DFT results

ordered HfTe0.25Se0.75 [No. 5]; N12-SX; HfSe–HfTe mixing energy (I41md endmembers as reference): 47.79 meV atom⁻¹
Hf2TeSe [Pc]; DFT-LDA; HfSe–HfTe mixing energy (I41md endmembers as reference): 60.85 meV atom⁻¹